First-principles data

We ran GGA-PBEsol on orthorhombic Hf$_{3}$GeN (Cmcm) and found that its cell volume per atom is 15.8 Å³ per atom.